PBEsol on r2SCAN geometries gives an O vacancy (4.4 Å into the monoclinic HfO2(010) from the electrode's outer plane; nearest its centre are O at 2.0 Å, Hf at 2.3 Å and Hf at 2.4 Å) in a stack of m-HfO$_{2}$(010) between W(110) electrodes (remark: atoms' shifts narrowly missed their lab check; one small model of the interface; a lower structure may be missing) a change in initial-state O 1s binding energy caused by the defect at one atom 2.0 Å from its centre of 0.38 eV, a change in initial-state Hf 4f binding energy caused by the defect at one atom 2.3 Å from its centre of 0.18 eV, a change in initial-state Hf 4f binding energy caused by the defect at one atom 2.4 Å from its centre of 0.15 eV, a change in initial-state Hf 4f binding energy caused by the defect at one atom 2.6 Å from its centre of 0.00 eV, a change in initial-state O 1s binding energy caused by the defect at one atom 2.6 Å from its centre of 0.37 eV and an initial-state contribution to the defect-induced O 1s binding-energy shift ΔE$_{B}$, averaged over 2 atoms at a distance of 2.7 Å from the defect center of 0.17 eV.

RPBE on rescaled r2SCAN geometries gives a pair of substitutional tantalum (replacing ruthenium) and interstitial nitrogen atoms in ruthenium (Ru) (P6$_{3}$/mmc) (supercell, N$_{sites}$ = 96) (remark: not checked against measurements) an E$_{b}$ of the most stable configuration found (E$_{b}$ > 0 for attraction) of 0.535 eV.